Calculations on the etch step (*Ge)3GeH + MeOH(g) → (*Ge)3Ge(OCH3) + H2(g) (MeOH replacing H) on Ge(111) surface with each topmost Ge atom bonded to one H atom (A_cell = 1.25 nm²) with HSE06-D3(BJ)//r2SCAN+rVV10 (remark: r2SCAN+rVV10 missed its lab check on barriers) yield an intrinsic activation barrier (referenced to the adsorbed reactants) of 1.76 eV, a ΔETS vs. isolated reactants of 1.55 eV, a reverse barrier from the adsorbed products of 1.65 eV and a largest forward energy span between any two states of the reaction profile, including desorption of 1.76 eV.
Calculations on the reaction Ta-O-H* + SiH(NMe2)3 → Ta-O-SiH(NMe2)2* + HNMe2 (next cycle's ligand exchange; following O-H* + TaCl5 → O-TaCl4* + HCl and then O-TaCl4* + H2O → O-TaCl3(OH)* + HCl and then O-TaCl3(OH)* + H2O → O-TaCl2(OH)2* + HCl and then O-TaCl2(OH)2* + H2O → O-TaCl(OH)3* + HCl and then O-TaCl(OH)3* + H2O → O-Ta(OH)4* + HCl; the grafted Ta is bonded to one O and one OH of the surface) on α-cristobalite SiO2(101) with 4.9 single silanols per nm² (1.63 nm² cell) with HSE06-D3(BJ)//r2SCAN+rVV10 (remark: r2SCAN+rVV10 missed its lab check on barriers; a barrierless path may exist; a higher saddle may lie on the way; the saddle covers only a later part of the step) yield a transition-state energy above the adsorbed reactants of 0.44 eV, a ΔETS (vs. separated reactants) of -0.88 eV and a maximum rise in energy from any state to a later one on the full reaction and desorption profile of 0.44 eV.